Computed values

Within r2SCAN+rVV10, a single Pb adatom on Ir(111) is found to have a nearest-neighbor Ir distance at the lowest-energy site of 2.80 angstrom, a height above the topmost atom of the clean surface at the most stable adsorption site of 2.33 angstrom, a Bader charge at the lowest-energy site of 0.64 e, an abs(ms) of the adatom from Hirshfeld partitioning, lowest-energy adsorption site of 0.00 μB and a relative energy of the hcp site with respect to the fcc site of 0.013 eV.